compound, space group, case, functional, remark, result
vitreous AlN, -, "reaction Al-N + H2S → Al-SH + H-N of one molecule with one Al-N bond, at one 1.81 Å bond picked for a low transition state and for a low product, with the attacked Al bonded to 4 N, and the leaving N to 4 Al at angles of 86°, 109° and 126° to the bond", PBE0-D3(BJ) on r2SCAN+rVV10 geometries, a learned potential made the glass; the attacked bond doesn't fully break, computed gap of the cell at Γ (at the transition state) 4.31 eV; computed gap of the cell at Γ (in the product) 4.26 eV
cubic GaSb, -, rhodium dopant on a gallium site, r2SCAN+rVV10 with HSE06 band edges, -, lowest stable charge -1 e
the reaction 5 MoH2Cp2(g) + 9 SiH2Cl2(g) → Mo5Si3(s) + 10 CpH(g) + 6 SiHCl3(g) + 6 H2(g), -, -, rev-vdW-DF2, "this method missed its lab check, putting depositions too far uphill", electronic reaction energy -2.81 eV; reaction free energy with each gas at 1 bar (200 °C) -8.02 eV; reaction free energy with each gas at 1 bar (300 °C) -9.13 eV; reaction free energy with each gas at 1 bar (400 °C) -10.22 eV
BaZrO₃-based perovskite alloy with 1 Na on the Ba sublattice and 1 F on the O sublattice per 8 formula units, -, "minimum-energy configuration among those tried, full stress relaxation, space group 38, pseudocubic axes a ≤ b ≤ c, no domain walls, at 0 K, fixed strain", DFT-PBEsol, "the same calculation in r2SCAN+rVV10 missed its lab check; a very soft mode makes the permittivity uncertain along one axis; the cell is polar, so this may be a frozen ferroelectric's response; its symmetry isn't settled", mean static permittivity 105; static permittivity along a 128; static permittivity along b 128; static permittivity along c 58.6
"hydroxylated α-cristobalite SiO₂(101) (single silanols, 4.9 OH/nm²)", -, "reaction Ga-O-H* + ZrCl4 → Ga-O-ZrCl3* + HCl (next cycle's ligand exchange; following O-H* + GaMe3 → O-GaMe2* + CH4 and then O-GaMe2* + H2O → O-GaMe(OH)* + CH4 and then O-GaMe(OH)* + H2O → O-Ga(OH)2* + CH4; the grafted Ga is bonded to one O and one OH of the surface), in-plane supercell area of 1.63 nm²", HSE06-D3(BJ)//r2SCAN+rVV10, not checked against measurements; the starting surface has a lower form, "adsorption energy before reaction (negative if bound) -1.80 eV; reaction energy (from the separated reactants to the separated products) -0.50 eV; reaction energy (from the separated reactants to the separated products, at the best site found) -0.75 eV; reaction energy (from the separated reactants to the adsorbed products, before desorption) -0.80 eV; desorption energy of the gaseous product 0.30 eV"
diamond cubic Si, "Fd3̄m, cubic", "complex formed by substitutional antimony and substitutional tellurium, charge 0, spin 1/2, about C3v symmetry, nucleus: Si with 4 Si at 2.36 Å, 4.46 Å from the atom with the most spin, mean of 3 alike", DFT-HSE06, the cell is far too small for this state, net spin on the atom (in its Voronoi cell) 0.002 electrons; net s spin on the atom (in its PAW sphere) 0.002 electrons
InSb (F-43m) with Ge on 1.56% of the Sb sites (2.3×10²⁰ cm⁻³), -, "periodic array of neutral dopants, at the undoped r2SCAN+rVV10 lattice, no spin-orbit coupling", DFT-r2SCAN, the same calculation in HSE06 missed its lab check, rise of the absorption edge 0.236 eV; optical effective mass of the holes 0.367 m_e; unscreened plasma energy 0.920 eV
wurtzite BeO, "P6₃mc, hexagonal", "fluorine dopant on an oxygen site, charge -1, atom: F with 3 Be at 1.49 to 1.77 Å, part of the defect", r2SCAN ΔSCF, "such values missed their lab check, which had only other elements", core-level F 1s binding-energy shift (relative to F on O's site at charge +1) -3.35 eV; initial-state part of the F 1s shift (relative to F on O's site at charge +1) -3.42 eV; final-state (screening) part of the F 1s shift (relative to F on O's site at charge +1) 0.07 eV
bare Co(0001), -, "surface Co atom (bonded to H and 9 Co, and to C of the adsorbate; 0.1 Å above the adsorbate-free surface's top heavy atom) beside intact adsorbed AlMe2Cl, coverage 1.19 per nm²", PBEsol ΔSCF on r2SCAN+rVV10 geometries, "its lab check passed, but had no case like this; partly dissociated, with a bond stretched by over 18%; its calibration, in a metal, may not carry over; at best metastable, as a reacted form is lower; about the mean of a spin-split line", "core-level Co 2p3/2 binding energy (from the Fermi level, calibrated to one measured line) 778.20 eV"
Ru atom inserted into amorphous Y₂Si₂O₇, -, "charge state q = 0, arithmetic mean over cells", DFT-r2SCAN, a learned potential made the glass; a saddle is unconfirmed, Bader charge of Ru (at the transition state of migration) 0.02 e; strain energy of the glass (at the transition state of migration) 2.94 eV
"hydroxylated α-Al2O3(0001), with 15.3 bridging OH per nm²", -, "band of the antisymmetric Si-C stretch of CH3 bonded to Si (mixed with the Al-O stretch of OH bonded to two Al; rock of CH3 bonded to Si; 2 modes per cell) at the reacting site before the step O-SiMe3* + ZnEt2 → O-ZnEt* + SiMe3Et (earlier: SiMe3(NMe2) binds at O-H and loses NMe2 as HNMe2), 1.4 nm² cell", r2SCAN+rVV10, not checked against measurements, "infrared intensity (per cell, field normal to the surface) 11 km/mol"
ZrC, Fm-3m, "Sn on Zr's site, rich limits set by the pure elements or spontaneous vacancies, ignoring other compounds", optB86b-vdW on r2SCAN geometries, not checked against measurements, "solution energy (Zr-rich, Sn from bulk Sn) 5.09 eV; solution energy (C-rich, Sn from bulk Sn) 3.90 eV"